First-principles data

Sb8Se3S9 (space group P-1), (01-1) surface, ending in 2 S over Se by r²SCAN+rVV10 -> theoretical band gap energy at the crystal face 1.19 eV
double perovskite MoMgBa₂O₆, vacant Ba site by r²SCAN with HSE06 band edges (remark: further charges may be stable) -> unpaired electron count at charge +2 0.00, unpaired electron count at charge -1 1, unpaired electron count at charge -2 0.00
AgZrO(AsO4) (space group C2/c), (100) surface, ending in O over O and AgZrOAs, from the bulk band edges by HSE06 -> E_vac − E_CBM 3.5 eV
C₆H₈Cl₂CuN₂ (space group C2/m), (001) surface, top layer 2 H, then 2 H, from the bulk band edges by HSE06 -> ionization energy 6.2 eV
Aurivillius-phase strontium bismuth tantalum oxide (space group Cmc2₁), H interstitial defect, in the growth limit that most favours this defect by r²SCAN with HSE06 band edges (remark: further charges may be stable) -> formation energy with the Fermi level at midgap -0.21 eV
GaCu₂CaF₈ (space group C2/m), (110) surface, top layer Cu, then F by r2SCAN -> isotropic surface stress f (tensile positive) -0.2 N/m
double perovskite TaNdSr₂O₆, vacant O site, 4e site (0.18, 0.04, 0.27) by DD-RSH-CAM (remark: further charges may be stable; 4f levels left out) -> ε(+2/+1) − E_v 4.56 eV, E_c − ε(+2/+1) 2.09 eV, ε(+1/0) − E_v 5.33 eV, E_c − ε(+1/0) 1.31 eV
In0.938Mn0.062N (space group P63mc), random alloy by r2SCAN -> average magnitude of the local Mn spin moment (atomic spheres) 3.17 μB
PrInO₃ (praseodymium indate) (space group Pnma), Zr at the Pr position, in the growth limit that most favours this defect by r²SCAN with HSE06 band edges -> formation energy with the Fermi level at midgap 0.62 eV
Ta2Pt3Se8 (space group Pbam), Ta on Pt's site, site 2a at 0 0 0, in the growth that favours it most by r²SCAN with HSE06 band edges -> formation energy E_f of the defect with charge +3 for a Fermi level at the top of the valence band -0.05 eV, formation energy E_f of the defect with charge +2 for a Fermi level at the top of the valence band 0.06 eV, formation energy E_f of the defect with charge +1 for a Fermi level at the top of the valence band 0.61 eV, formation energy E_f of the defect with charge 0 for a Fermi level at the top of the valence band 1.74 eV
Al₃InN₄ (space group Cm), small hole polaron by r2SCAN (remark: no self-trapped carrier was found) -> E_trap 0.00 eV
Cu₂AgPS₄ (space group Pmn2₁), small hole polaron by r2SCAN (remark: no self-trapped carrier was found) -> E_trap 0.00 eV
Sn₃Sr₅ (space group I4/mcm), (101) surface, top layer Sr, then Sr and Sn and, on the other side, top layer Sr, then Sn by r2SCAN -> mean specific surface energy 0.66 J/m^2, azimuthally averaged mean surface stress (tensile > 0) 0.4 N/m
SnAg₂GeS₄ (space group Pmn2₁), Sb at the Sn position by r²SCAN with HSE06 band edges -> zero-phonon line for hole capture in charge state 0 1.33 eV, structural relaxation energy after a defect of charge 0 captures a hole 0.60 eV, average vibrational quantum for hole capture by a center of charge 0 19 meV, lower bound on the Huang–Rhys factor S for hole capture in charge state 0 32.2, classical NMP hole-capture barrier (initial charge state 0) 0.23 eV, luminescence peak if a centre of charge 0 captures a hole radiatively 0.74 eV
Cu₂V₂O₇ (copper divanadate) (space group Fdd2), (010) surface, top layer O, then CuO, from the bulk band edges by r2SCAN -> ionization energy 7.0 eV
K3Os(SO2)(CN)4·H2O (space group P-1), (010) surface, ending in ONH over H by r²SCAN+rVV10 -> isotropic surface stress f (tensile positive) 0.1 N/m
Ti2ZnN (space group P63/mmc), (10-10) surface, ending in half a plane of N over Ti2Zn by r2SCAN -> isotropic surface stress f (tensile positive) -0.8 N/m
langasite-type SnGa₅La₃O₁₄, F at the O position, Wyckoff position 2d (1/3, 2/3, 0.82), most favorable growth conditions for the defect by r²SCAN with HSE06 band edges (remark: By its imaginary polar vibration the perfect crystal would distort at 0 K, and these numbers are for the undistorted form) -> formation energy with the Fermi level at midgap -0.11 eV
Ge₈Se₇S (space group P-1), (1-12) surface, top layer 4 Se, then Se₃S, from the bulk band edges by r²SCAN+rVV10 -> E_vac − E_CBM 4.2 eV
dolomite-type CaSnB₂O₆, (10-14) surface, top layer O, then O and B, from the bulk band edges by r2SCAN -> ionization energy 7.4 eV
Y₄Si₂O₇S₃ (space group I4₁/amd), (001) surface, top layer half a layer of S, then 4 O, from the bulk band edges by HSE06 -> ionization energy 6.6 eV
SnS2 (space group Fd-3m), Al on Sn's site by DD-RSH-CAM -> ε(+1/-1) − E_v 0.92 eV, E_c − ε(+1/-1) 1.58 eV
CrNb₂B₂ (space group P4/mbm), (110) surface, top layer Nb, then 2 Cr and, on the other side, top layer B, then Nb₂B₂ by r2SCAN -> mean specific surface energy 3.50 J/m^2, azimuthally averaged mean surface stress (tensile > 0) 2.2 N/m
Fe₂Na₄O₅ (space group P2₁/c), (10-2) surface, top layer O, then Na, from the bulk band edges by HSE06 -> ionization energy 5.6 eV